At the PBEsol on r2SCAN+rVV10 geometries level, a free-standing (001) film of 6 cation layers cut from θ (C2/m) Al2O3 (indexed on a 11.8 × 2.9 × 5.6 Å cell, 2×1 cell, with 1 H2O taken up on each face per 34 Å² cell) (remark: not checked against measurements; sensitive to the arrangement of H) shows a magnitude of the difference between its faces' vacuum levels of 0.00 eV. At the HSE06 on r2SCAN+rVV10 geometries level, a free-standing (100) slab of monoclinic (P21/c) Hf0.5Zr0.5O2 with 6 cation layers (2 NH3 adsorbed on each side of the slab per 27 Å² cell, alternating Hf and Zr cation planes) (remark: not checked against measurements; sensitive to the arrangement of H) shows a magnitude of the difference between its faces' vacuum levels of 0.01 eV and a change in ionisation energy from the bare film (from the bulk band edge, mean of both faces) of -3.47 eV. According to r2SCAN on r2SCAN+rVV10 geometries, a self-supporting (110)-cut sheet of orthorhombic HfO2 (polar space group Pmn2_1, No. 31) made up of 5 layers of cations (indexing cell 3.4 Å × 5.1 Å × 3.8 Å, HF uptake of 1 per 47 Å² per side) (remark: not checked against measurements; sensitive to the arrangement of H) has a magnitude of the difference between its faces' vacuum levels of 0.00 eV. At the r2SCAN+rVV10 level, a free-standing slab model of the anatase (I41/amd) TiO2 (001) surface containing 6 cation layers (cell: 2×2, cell area: 57 Å², H2O uptake: 3 per face per cell) (remark: not checked against measurements; sensitive to the arrangement of H) shows a magnitude of the difference between its faces' vacuum levels of 0.00 eV and a change in ionisation energy from the bare film (from the bulk band edge, mean of both faces) of -0.09 eV. According to r2SCAN+rVV10, a free-standing (110) slab of monoclinic (P21/c) ZrO2 with 8 cation layers (each surface carrying 1 added H2O per 39 Å²) (remark: not checked against measurements; sensitive to the arrangement of H) has a magnitude of the difference between its faces' vacuum levels of 0.00 eV and a change in ionisation energy from the bare film (from the bulk band edge, mean of both faces) of 0.79 eV.